Simulation summary

PBEsol gives the band of the rock of CH3 bonded to C (mixed with the C-C stretch of CH2 bonded to C and Si; C-C stretch of CH3 bonded to C; the higher in wavenumber of 2 such; one mode per cell) at the reacting site after the step Si-H* + Si(nPr)(OMe)3 → Si-Si(nPr)(OMe)2* + MeOH on Si(100)-(2×1), with one H on each dimer atom (1.2 nm² cell) (remark: the product may have lower forms) a harmonic wavenumber of 887 cm-1.